Simulation summary

Compound & Symmetry & System & Method & Remark & Formation enthalpy [eV atom⁻¹] & lab value \\
\hline
In$_6$P$_4$SbAs & No. 21 & - & AM05 & doubtful: it includes the strain energy of another functional's geometry & -0.17 & - \\
Sn$_3$SiC$_4$ & No. 215 & - & PBE+D3(BJ) & doubtful: it includes the strain energy of another functional's geometry & 0.53 & - \\
Pt$_2$SSe$_2$Te & No. 156 & - & rev-vdW-DF2 & doubtful: it includes the strain energy of another functional's geometry & -0.34 & - \\
HfZrTi$_2$Si$_4$ (hafnium zirconium titanium silicide) & No. 6 & - & PET-OMat-S (machine-learned potential) & - & -0.80 & - \\
YInSc$_5$N$_7$ (yttrium indium scandium nitride) & No. 8 & - & BLYP & doubtful: it includes the strain energy of another functional's geometry & -1.51 & - \\
TaSi$_2$C$_3$ & No. 156 & - & DFT-PBEsol & - & 0.00 & - \\
NiBr$_2$ (nickel bromide) & No. 166 & two-dimensional (2D) nanosheet, 1 ML & PBE+D3(BJ) & - & -0.53 & - \\
BiNi$_4$As$_3$P$_4$ & No. 1 & - & AM05 & doubtful: it includes the strain energy of another functional's geometry & -0.27 & - \\
TiNb$_3$Mo$_2$C$_3$ (titanium niobium molybdenum carbide) & No. 156 & - & MACE-MPA-0 (machine-learned potential) & - & -0.43 & - \\
In$_3$PAsSb & No. 8 & - & PET-MAD-S 1.6 (machine-learned potential) & - & -0.30 & - \\
Ga$_2$PAs & No. 12 & - & MACE-MPA-0 (machine-learned potential) & - & -0.25 & - \\
Sb$_2$S$_3$ & - & two-dimensional (2D) nanosheet & DFT-PBEsol & - & -0.25 & - \\
ilmenite-type BiNaO$_3$ & - & - & SevenNet-l3i5 (machine-learned potential) & - & -1.17 & - \\
ZrSnS$_4$ (zirconium tin sulfide) & No. 10 & - & PBE+D3(BJ) & - & -1.03 & - \\
SnGe (tin germanide) & No. 186 & - & PBE+D3(BJ) & doubtful: it includes the strain energy of another functional's geometry & 0.04 & - \\
EuS (europium sulfide) & No. 225 & - & DFT-PBEsol & - & -2.27 & formation enthalpy -106.7 kcal/mol, or -2.313 eV/atom (298 K) \\
CoRuGeSi & No. 4 & - & MACE-MPA-0 (machine-learned potential) & - & -0.43 & - \\
TiGe$_3$O$_8$ & No. 44 & - & DFT-PBE & doubtful: it includes the strain energy of another functional's geometry & -1.74 & - \\
BaCl$_2$ (barium chloride) & No. 189 & - & DFT-PBE & doubtful: it includes the strain energy of another functional's geometry & -2.54 & BaCl2 (Pnma): formation enthalpy -855 kJ/mol (298 K) \\
CO$_2$ & No. 180 & - & DFT-PBEsol & - & -0.71 & - \\
Sr$_2$TiSnO$_6$ (strontium titanium tin oxide) & No. 225 & - & SevenNet-l3i5 (machine-learned potential) & - & -2.67 & - \\
Hf2TiSnO8 & P2 & - & MACE-MPA-0+D3(BJ) (machine-learned potential) & - & -3.11 & - \\
PdTaNbS$_6$ (palladium tantalum niobium sulfide) & - & two-dimensional (2D) nanosheet & DFT-PBE & - & -0.85 & - \\
Pd$_2$GeSi & No. 26 & - & RPBE & - & -0.40 & - \\
Mg$_2$Cs$_2$Br$_2$ClI$_3$ & No. 6 & - & MACE-MPA-0 (machine-learned potential) & - & -1.66 & - \\
Ni3Sn & P63/mmc & - & DFT-PBEsol & - & -0.23 & formation enthalpy -24.6 kcal/mol (MgCd3 type, 298 K) \\
Ta-Nb-Bi compound TaNbBi$_2$ & No. 7 & - & DFT-PBE & - & 0.41 & - \\
Ga$_2$AlAs$_3$ (gallium aluminum arsenide) & No. 9 & - & MACE-MPA-0 (machine-learned potential) & - & -0.40 & - \\
Ga2TeS & Pmn21 & - & DFT (LDA) & - & -0.42 & - \\
MoSeTe & Pnma & sheet, 1 layer & r2SCAN+D3(BJ) & - & -0.42 & - \\
InYTe$_2$Cl$_2$ & No. 7 & two-dimensional (2D) nanosheet, 1 ML & PBE+D3(BJ) & - & -1.20 & - \\
Al4P2AsSb & Cm & - & DFT-PBE & - & -0.43 & - \\